Computed values

WVSi2 in Cmme / r²SCAN / energy of formation -0.3 eV per atom
SbBSeS3 in P21/c / r²SCAN / energy of formation -0.3 eV per atom
GeSb2Se7 in P1 / r²SCAN+rVV10 / energy of formation -0.2 eV per atom
Ca3CTe in Pm-3m / r²SCAN+rVV10 / energy of formation -0.7 eV per atom